DFT results

* Na8HfSb4 [Fd-3m], temperature: 300 K: r2SCAN+rVV10 lattice thermal conductivity 0.95 W/(m K), isotopically pure lattice thermal conductivity 0.95 W/(m K), lattice thermal conductivity in 100 nm grains 0.71 W/(m K), lattice thermal diffusivity 0.72 mm²/s, isochoric heat capacity 1.32 MJ/(m³ K), heat capacity weighted anharmonic linewidth percent of frequency 2.9
* Cd2SnAs4 [Pnma], temperature: 300 K: r2SCAN+rVV10 lattice thermal conductivity (a) 2.1 W/(m K), lattice thermal conductivity (b) 3.2 W/(m K), lattice thermal conductivity (c) 2.6 W/(m K)